r²SCAN+rVV10 + transition-state theory with a kT/h prefactor gives a Si DB backed by three Si atoms near the Si(001)/Al2O3 interface (0.9 Å into the Si from interface 1, the upper (001) face of Si against Al2O3, total charge 0, reaction: Si-H + HF → Si-F + H2) (remark: one path at one site in one model; the bonds that change differ from those named; not checked against measurements) a log10 of the zero-point-corrected forward rate per second (at 125 °C) of -8.8, a log10 of the zero-point-corrected forward rate per second (at 400 °C) of 0.3, a log10 of the zero-point-corrected reverse rate per second (at 125 °C) of -9.8 and a log10 of the zero-point-corrected reverse rate per second (at 400 °C) of -0.3. HSE06 predicts that a substitutional Li impurity at the Hf site (LiHf) in monoclinic hafnium dioxide has a distance from the Li atom to its nearest neighbour, O (charge -3) of 1.93 Å and a displacement of the Li atom from the lattice site (charge -3) of 0.24 Å. scalar-relativistic MP2 gives an isolated pair of neutral C and Mg atoms (lowest electronic state found, head-on collision, by centre-of-mass energy) (remark: not checked against measurements) a distance of closest approach (at 1 eV) of 1.566 Å, a distance of closest approach (at 3 eV) of 1.458 Å, a distance of closest approach (at 10 eV) of 1.245 Å, a distance of closest approach (at 30 eV) of 0.934 Å, a distance of closest approach (at 100 eV) of 0.645 Å and a distance of closest approach (at 300 eV) of 0.4486 Å. rev-vdW-DF2//r²SCAN+rVV10 predicts that the reaction [C4H9S]* + Ru(EtCp)2 → EtCp* + [C4H9S]Ru(EtCp) (Ru(EtCp)2 = bis(ethylcyclopentadienyl)ruthenium) at a full inhibitor layer of butanethiol (bound by BuSH + OH* → C4H9S* + H2O; 3.1 per nm²), less one molecule per cell, on amorphous Ta2O5 with 4.7 OH/nm² (1.27 nm² surface unit cell) (remark: not checked against measurements; one patch of a glass that a learned potential made; the slab has a lower form) has a reaction energy (from the separated reactants to the separated products) of 1.36 eV. PBEsol gives the band of the bend of OH bonded to Si (mixed with the Si-O stretch of OH bonded to Si; motion of the slab's own bonds; one mode per cell) at the reacting site after the step O-H* + (O)2HfCl2* → (O)3HfCl* + HCl (earlier: HfCl4 binds at O-H and loses Cl as HCl, then the grafted group loses Cl as HCl to another O-H) on amorphous SiO2 with 4.1 OH/nm² (1.5 nm² supercell) (remark: not checked against measurements; one small patch, and a learned potential made the glass; the product may have lower forms; less sure, as it couples to atoms that were held; rough, from few k-points) an infrared intensity (per cell, summed over both in-plane directions) of 270 km/mol. harmonic transition-state theory on RPBE//rev-vdW-DF2 gives the surface reaction SiCl2F(ads) → SiCl2(ads) + F(ads) on C49-TiSi2(021) with Si termination (lattice parameters a < c < b) a log10 of the forward rate constant in s⁻¹ (200 °C) of 4.0, a log10 of the forward rate constant in s⁻¹ (300 °C) of 5.6, a log10 of the forward rate constant in s⁻¹ (400 °C) of 6.7 and a log10 of the backward rate constant in s⁻¹ (300 °C, per site at unit coverages) of 6.1. RPBE at r²SCAN's lattice gives the F interstitial (F_i) in gallium mononitride (q = +1, point group C1) a bond length F-N (at the defect) of 1.530 Å. rev-vdW-DF2 gives the reaction AlH(Cp)* → AlH* + (Cp)* on Al/Rh-terminated RhAl(110) (remark: this method puts whole depositions too far uphill) a reaction energy (each species adsorbed separately) of 0.07 eV.